At the DFT (r2SCAN) level, Y5TeSe5(100) surface (space group C2/m) (12.2 Å film) shows a surface energy of 1.24 J/m².